Simulation summary

tetragonal Li2SrGeSe4 [I-42m, #121] by GAM -> median optical excitation energy 5.435 eV
cubic Ba2MgSeO6 [Fm-3m, #225] by r2SCAN -> median optical excitation energy 10.00 eV